[MACE-MPA-0 (machine-learned potential)] trigonal CoAgCu (P3m1), -1.5% biaxial strain parallel to (0001): energy relative to the unstrained cell = 6.021 meV/atom, mean in-plane stress, positive in tension = -4.829 GPa
[r2SCAN] tetragonal Ga3AlAs4 (I-42m): volume = 23 Å³ per atom